{"compound": "LaPd2Sb2Zr", "space_group": "P-3m1, No. 164", "method": "DFT (PBEsol)", "bulk modulus B0 [GPa]": 104}
{"compound": "GaIr2SnSr2", "space_group": "P4mm, No. 99", "method": "DFT (PBEsol)", "bulk modulus B0 [GPa]": 53}
{"compound": "CuNbRh2", "space_group": "P4/mmm, No. 123", "method": "hybrid DFT (HSE06)", "bulk modulus B0 [GPa]": 241}
{"compound": "Ca2NSbSr", "space_group": "P4/mmm, No. 123", "method": "GAM", "bulk modulus B0 [GPa]": 46}
{"compound": "O6PbSr2Zr", "space_group": "R3, No. 146", "method": "DFT (PBEsol)", "bulk modulus B0 [GPa]": 132}
{"compound": "Si9Sn", "space_group": "R3m, No. 160", "method": "PET-MAD-S 1.6 (machine-learned potential)", "bulk modulus B0 [GPa]": 80}
{"compound": "BeBi2Cs4", "space_group": "R-3m, No. 166", "method": "DFT (PBEsol)", "bulk modulus B0 [GPa]": 11}
{"compound": "AsBIn3Sb3", "space_group": "R3m, No. 160", "method": "MACE-MPA-0 (machine-learned potential)", "bulk modulus B0 [GPa]": 49}